Computed values

tetragonal Se1 Zn1 (space group I-4m2), H_i[0], biaxial ε_∥ = +1.2% on (001), 32 atoms/cell by r²SCAN+D3(BJ) → net spin magnetisation per cell 0.994 μ_B, maximum local spin moment 0.253 μ_B
K3Au3Sb2 (space group R-3m), neutral Sb vacancy, 32-atom cell by hybrid DFT (HSE06) (remark: doubtful) → net spin magnetisation per cell 1 μ_B
monoclinic C1 Na2 O3 (space group C2/m), B_C, dopant: B, 25% by PW91 → net spin magnetisation per cell 0.926 μ_B, maximum local spin moment 0.173 μ_B
beta-Si3N4 (space group P6_3/m), V_N[0] (site 2 of 2), 28 atoms/cell by PBE+D3(BJ) (remark: doubtful) → net spin magnetisation per cell 0.433 μ_B, maximum local spin moment 0.111 μ_B
monoclinic ordered Na0.5Li0.5C (space group C2), Sr_Na (14-fold site), sublattice concentration 1/6 by DFT (LDA) (remark: doubtful: a missing or small moment may come from starting with too little spin, or none) → net spin magnetisation per cell 0.000 μ_B, maximum local spin moment 0.000 μ_B
CaCdGeP2 (space group P63mc), Ag substituting for Cd, 1 in 6 by DFT (r2SCAN) (remark: doubtful: the moment doesn't fit the electron count, so bands are partly filled on this k-mesh) → net spin magnetisation per cell 0.556 μ_B, maximum local spin moment 0.043 μ_B
hexagonal ordered Ge1.5Si1.5N4 (space group P-6), O_N (next to 3 Si), sublattice concentration 1/16 by mBJ (remark: doubtful) → net spin magnetisation per cell 0.001 μ_B, maximum local spin moment 0.000 μ_B
LuVS4 (space group I41/amd), Mo substituting for V, 1 in 6 by AM05 (remark: doubtful) → net spin magnetisation per cell 0.448 μ_B, maximum local spin moment 0.143 μ_B
cubic C2 N4 Si1 (space group Pn-3m), Al_C, sublattice concentration 1/8 by RPBE → net spin magnetisation per cell 0.946 μ_B, maximum local spin moment 0.315 μ_B
rhombohedral CrCl3 (space group R-3), neutral Cl vacancy, 32-atom cell by r²SCAN+rVV10 (remark: doubtful) → net spin magnetisation per cell 0.049 μ_B, maximum local spin moment 3.022 μ_B
Ta2NbVO10 (space group Pm), N substituting for O (site 9 of 10), 5% N by DFT-PBE → net spin magnetisation per cell 1 μ_B, maximum local spin moment 0.811 μ_B
beta-Sn3N4, Ga_Sn, sublattice concentration 1/12 by DFT (r2SCAN) (remark: doubtful) → net spin magnetisation per cell 0.004 μ_B, maximum local spin moment 0.002 μ_B